First-principles data

Compound  Symmetry  Case  Theory  Remark  Result  experiment
titanium mononitride(1 1 3) surface  Fm-3m, No. 225  unreconstructed step vicinal to Ti-terminated (111), second-lowest-energy edge termination in PBEsol at midway chemical potentials, least-coordinated atom Ti with 3 neighbours, 0.33 excess N per step period relative to bulk and terraces  LDA on rescaled PBEsol geometries  not checked against measurements  surface energy (chemical potentials midway between the pure elements' limits) 3.2 J/m2  -
free-standing (100) slab of antipolar orthorhombic (Pbca) ZrO2 with 2 cation layers  -  indices in the a, b, c = 10.1, 5.3, 5.1 Å setting, adsorbate-free  one-shot HSE06 on r²SCAN+rVV10 orbitals and geometries  not checked against measurements; it may have no barrier to the lower form; only metastable  surface energy (mean of both faces) 1.6 J/m2; energy relative to the bulk monoclinic (P21/c) phase 1380.0 meV per cation  -
unsupported 6-cation-layer slab model of the rutile (P42/mnm) TiO2 (101) surface  -  2×1 slab, both faces treated alike, 1 × (2 N substituting 3 O) per face, per 50 Å² cell  one-shot HSE06 on r²SCAN+rVV10 orbitals and geometries  not checked against measurements  surface energy (mean of both faces, relative to the crystal and free NH3 and H2O at 0 K) 1.9 J/m2; energy change from the bare film (per 3 O replaced by 2 N, taking up NH3 and giving off H2O, negative if favorable) 2.634 eV; change in ionisation energy from the bare film (from the bulk band edge, mean of both faces) 0.51 eV  -
tungsten(2 1 1) surface  Im-3m, No. 229  no reconstruction  r²SCAN+rVV10 on rescaled PBEsol geometries  not checked against measurements  surface energy 4.1 J/m2  W (Im-3m): mean surface energy = 2.9 J/m² (crystal-vapour)
a free-standing (010) film of 6 cation layers cut from polar orthorhombic (Pca21) Hf0.5Zr0.5O2  -  polar axis c, Hf and Zr in alternate planes, with 3 H2O taken up on each face per 27 Å² cell  r²SCAN on r²SCAN+rVV10 geometries  the same calculation in r2SCAN+rVV10 missed its lab check  surface energy (mean of both faces, relative to the crystal and free H2O at 0 K) -0.5 J/m2  -
free-standing fluorite (Fm-3m) CeO2(100) slab with 6 cation layers  -  29 Å² surface cell, each side modified by 1 × (−3 O, +2 N)  r²SCAN+rVV10  not checked against measurements  surface energy (mean of both faces, relative to the crystal and free NH3 and H2O at 0 K) 4.7 J/m2; energy relative to the bulk cubic (fluorite, Fm-3m) phase and free NH3 and H2O at 0 K 1438.6 meV per cation; energy change from the bare film (per 3 O replaced by 2 N, taking up NH3 and giving off H2O, negative if favorable) 5.104 eV; magnitude of the difference between its faces' vacuum levels 0.00 eV; change in ionisation energy from the bare film (from the bulk band edge, mean of both faces) -1.97 eV  -